Computed values

## V6AlSb (Pm-3, No. 200)
DFT (r2SCAN) results
single-crystal elastic constant C11: 279 GPa
single-crystal elastic constant C12: 123 GPa
single-crystal elastic constant C44: 42.2 GPa